First-principles data

Calculations on C2N2S2Se (Pnma, orthorhombic) ((001) in-plane biaxial strain of +3.6%) with rVV10 yield a direction-averaged hole mass mh (harmonic mean) of 2.678 mₑ, a strain energy of 3.063 meV/atom and an average in-plane stress (tensile positive) of 0.696 GPa.

With HSE06, we obtain for InAl2P2Bi (Imm2) a calculated minimum vertical band gap of 0.610 eV.

Calculations on chlorothiazide form I (C7H6ClN3O4S2) with r²SCAN+D3(BJ)-ATM (remark: doubtful: the cell isn't fully relaxed) yield a direction-averaged hole mass mh (harmonic mean) of 6.325 mₑ.

With PBEsol, we obtain for NaSrGeNbO6 (F-43m, cubic) an E_f of -2.50 eV per atom.

Calculations on Hf8FeCoZn2 (I4/mmm, tetragonal) with PBEsol yield a stiffness matrix element C13 of 103.5 GPa, a stiffness matrix element C33 of 169.6 GPa, a stiffness matrix element C44 of 72.52 GPa, a largest on-site spin moment of 0.734 μ_B, a ν_VRH of 0.302 and a longitudinal sound velocity vl (polycrystalline) of 4.045 km s⁻¹.

Calculations on Mg2CuGaSe4 (I-4, tetragonal) (pressure: 6 GPa) with DD-r²SCANH yield a calculated band-gap energy of 2.87 eV.

With PET-OMAD-S (machine-learned potential), we obtain for RbYBiH (R3m, rhombohedral) (lattice parameters set to RbInBiH values) an isotropic shear modulus μ (Hill approximation) of 4.38 GPa, a Hill Young's modulus EH of 12.39 GPa, a stiffness matrix element C11 of 24.49 GPa, a stiffness matrix element C12 of 22.64 GPa, a stiffness matrix element C13 of 20.31 GPa and a stiffness matrix element C33 of 42.35 GPa.

Calculations on LuHI2 (P63/mmc) (+1.6% uniaxial strain along [11-20]) with PET-MAD-S 1.6+D3(BJ) (machine-learned potential) yield a strain energy of 1.851 meV/atom and a tension-positive uniaxial stress of 1.413 GPa.